P-4m2 AlGaAs2(001) [zincblende (100)] on Pnma Sr2Si(001) by r2SCAN+rVV10 with HSE06 band edges -> VBO (AlGaAs₂ relative to Sr₂Si) -0.51 eV, CBO (AlGaAs₂ relative to Sr₂Si) 0.45 eV
InP(110) covered by TiB₂ by r2SCAN -> specific interfacial energy 2.16 J m⁻²
CaF₂(110) (fluorite structure)–NiAl(110) interface by r2SCAN+rVV10 (remark: this method failed a lab check: a work of adhesion's change between two substrates) -> interfacial cleavage energy 0.69 J m⁻², min(W_sep, 2γ_metal) 0.69 J m⁻², angle of contact 131 °
β-Al0.75In0.25GaO3/β-Ga2O3 on β-Ga2O3(010) by a dielectric-dependent hybrid with spin–orbit coupling (remark: this method failed a lab check: barrier for holes) -> VBO (β-Al₀.₇₅In₀.₂₅GaO₃ relative to β-Ga₂O₃) 0.018 eV
Zn-for-Al or Zn-for-Ga substitution at the heterointerface of Al₀.₂₅Ga₀.₇₅N on (0001)-oriented GaN, 2.85×10¹⁴ per cm² by r2SCAN -> dopant energy on the Ga sublattice deep inside GaN, relative to the primary interface site 0.00 eV, relative energy for Ga-site substitution in the 5th GaN atomic layer (main interface site taken as zero) 0.00 eV, energy on the Ga site in the third GaN atomic layer relative to the main interface site 0.00 eV, E(Ga site, 1st atomic layer of GaN) − E(main interface site) 0.01 eV, energy change on moving the impurity from the main interface site to the Al site in the second atomic layer of Al₀.₂₅Ga₀.₇₅N 0.03 eV, dopant energy on the Ga sublattice deep inside Al₀.₂₅Ga₀.₇₅N, relative to the primary interface site 0.09 eV
Fm-3m TiC(100) on Im-3m Nb(100) by r2SCAN+rVV10 -> work of separation (WoS) 3.71 J m⁻², shortest nearest-neighbor distance across the interface 2.23 Å, work function of TiC minus that of Nb 0.87 eV
cubic ScAl₃(110)/cubic BAs(110) junction by r2SCAN+rVV10 (remark: this method failed a lab check: work of separation) -> work of separation (WoS) 1.87 J m⁻²
diamond(111) covered by EuSi₂ by r2SCAN -> specific interfacial energy 3.21 J m⁻²
InP(110) covered by TiPdGe by r2SCAN -> specific interfacial energy 0.75 J m⁻²
cubic Ge(110)/tetragonal Ga₂AsP(100) [zincblende (110)] heterojunction, fit 3 by r2SCAN+rVV10 with HSE06 band edges (remark: this method missed its lab check) -> VBO (Ge relative to Ga₂AsP) 0.80 eV, CBO (Ge relative to Ga₂AsP) -0.29 eV
monolayer WSSe (Se side down) on Ti(10-11) by r2SCAN+rVV10 -> unrelaxed work of separation W_sep 1.686 J m⁻², interlayer distance 2.153 Å, work function Φ of the contact 4.045 eV, sheet-induced vacuum level shift 0.777 eV
Al-for-Ge or Al-for-Si substitution at the heterointerface of SiO₂ on (001)-oriented Si₀.₅Ge₀.₅, 0.81×10¹⁴ per cm² by r2SCAN (remark: an idealized interface; this method failed its lab check) -> interface segregation energy with respect to a bulk-like site in Si₀.₅Ge₀.₅ -0.91 eV